Simulation summary

When the N-H pair (N_O–Hᵢ) in β-Ga₂O₃ is calculated with HSE06 (remark: N_O–H_i(+5) may not be converged), the metastable ε(+5/+4) − E_v is 0.81 eV and the metastable E_c − ε(+5/+4) is 3.38 eV.
When the F-Hf pair (F_O–Hf_Ge) in hexagonal GeO₂ is calculated with r2SCAN, the metastable ε(+1/0) − E_v is 3.80 eV.
When the Mg-Mg pair (Mg_Ti–Mg_Ti) in anatase TiO₂ (No. 141) is calculated with HSE06 (remark: the host may rearrange around Mg_Ti–Mg_Ti(-1)), the metastable ε(-1/-2) − E_v is 1.88 eV and the metastable E_c − ε(-1/-2) is 1.77 eV.
When the O-O pair (O_P–O_P) in ZB InP is calculated with HSE06, the metastable ε(+2/+1) − E_v is 0.77 eV, the metastable E_c − ε(+2/+1) is 0.58 eV, the metastable ε(+1/0) − E_v is 0.61 eV and the metastable E_c − ε(+1/0) is 0.74 eV.
We ran r2SCAN on the Al-H pair (Al_Mg–Hᵢ) in B1 MgO and found that its metastable ε(+2/+1) − E_v is 4.11 eV and its metastable ε(+1/0) − E_v is 2.90 eV.
When the O vacancy in alpha-quartz SiO₂ (No. 154) is calculated with r2SCAN, the metastable ε(+2/+1) − E_v is 2.36 eV and the metastable ε(+1/0) − E_v is 0.86 eV.
We ran HSE06 on C on O's site next to N on O's site in monoclinic HfO2 (P21/c) (remark: the host may rearrange around C_O–N_O(+5); a level of C_O–N_O may be missing) and found that its metastable ε(+5/+4) − E_v is 3.29 eV and its metastable E_c − ε(+5/+4) is 2.39 eV.
We ran r2SCAN on the P-vacancy pair (P_Si–V_O) in tetragonal HfSiO₄ (No. 141) and found that its metastable ε(+3/+2) − E_v is 1.94 eV, its metastable ε(+2/+1) − E_v is 0.92 eV, its metastable ε(+1/0) − E_v is 4.95 eV, its metastable ε(0/-1) − E_v is 4.82 eV, its metastable ε(-1/-2) − E_v is 5.09 eV and its metastable ε(-2/-3) − E_v is 4.81 eV.